DFT results

Ba₂RhPdGa₆ intermetallic (R3̄m, No. 166) by DFT-r2SCAN -> 400–700 nm absorption cross section per volume of a sphere in water in the small-particle limit 16 μm²/μm³, 700–1350 nm absorption cross section per volume of a sphere in water in the small-particle limit 4.9 μm²/μm³